DFT results

A neutral vacant Al site (9-fold site) in Y3Ru2Al9 (space group #71) (42-atom supercell, referenced to the pure elements) was studied in r2SCAN meta-GGA, where its formation enthalpy equals 2.2 eV. Mg3ZnCd2Se3Te3 (space group Cm) was studied in MS-B86bl, where its conduction-band effective mass equals 0.14 m0. the MoRu2Ni2(110) surface (space group #107) (film 7.4 angstroms in thickness) was studied in r2SCAN+rVV10, where its surface energy equals 3.1 J/m2. An Al dopant on a Ga site in In3GaBi4 (space group #215) (substituted fraction x = 1/4) was studied in r2SCAN meta-GGA, where its mean density of states in a window of roughly ±0.4 eV centred on E_F equals 0.384 states/eV per atom. γ-MnO2 (space group #12) was studied in HISS (remark: not the ground state), where its magnetization M equals 1.0 μB per atom. Within DFT (PBEsol), a Be dopant on a N site in CN (space group #58) (6.25% Be substitution) (remark: doubtful: the moment doesn't fit the electron count, so bands are partly filled on this k-mesh) is found to have a total magnetization of the cell of 0.874 μ_B and a maximum site-projected spin moment of 0.147 μ_B. Within r2SCAN meta-GGA, the Ti2IrSi2(100) surface (space group #127) (film 9.1 angstroms in thickness) is found to have a work function Φ of 4.2 eV. Within HSE06 hybrid DFT, the Y3Ag8(001) surface (space group #12) (film 10.9 angstroms in thickness) is found to have a mean density of states in a window of roughly ±0.2 eV centred on E_F of 0.395 states/eV per atom. the V6Mo2Mn(001) surface (space group #12) (film 6.3 angstroms in thickness) was studied in HSE06 hybrid DFT, where its mean density of states in a window of roughly ±0.2 eV centred on E_F equals 0.521 states/eV per atom. The (010) surface of InGaS2 (space group P21/m) (7.3 Å film) was studied in r2SCAN meta-GGA, where its surface energy equals 0.3 J/m2. Within r2SCAN+D3(BJ)-ATM, a neutral Sc-on-Sb antisite in Sc4SbS3 (space group #194) (48-atom supercell, referenced to the pure elements) (remark: doubtful) is found to have a formation enthalpy of 3.3 eV. Within HSE06 hybrid DFT, the YScIrNi(110) surface (space group #216) (film 9.2 angstroms in thickness) (remark: doubtful: it includes the strain energy of another functional's geometry) is found to have a surface energy of 1.3 J/m2. the HfNH(110) surface (space group #216) (film 10.4 angstroms in thickness) was studied in HSE06 hybrid DFT, where its calculated bandgap energy equals 2.8 eV. The (100) surface of LaRuNiAs2 (space group P4/nmm) (4.2 Å film) was studied in PBEsol+DMFT, where its largest long-lived d-shell local moment in the paramagnetic state equals 0.334 μ_B, its instantaneous d-shell moment (maximum over sites) equals 1.570 μ_B and its quasi-particle mass in units of the bare band mass equals 1.309. A Ti dopant on a Ge site in A15 Nb3Ge (space group #223) (substituted fraction x = 1/8) was studied in DFT (PBEsol), where its substitution energy E_sub equals 0.7 eV. Within PET-OMAD-S (machine-learned potential), Ba2Sr2Ca3 (space group #2) is found to have a Voigt–Reuss–Hill shear modulus of 7.37 GPa, a Hill Young's modulus E_H of 18.36 GPa, a Poisson's ratio (Hill) of 0.245, a polycrystalline longitudinal elastic wave velocity v_l of 2.776 km s⁻¹, a polycrystalline transverse sound velocity of 1.613 km s⁻¹ and a Debye temperature Θ_D from the average sound velocity of 146.9 K.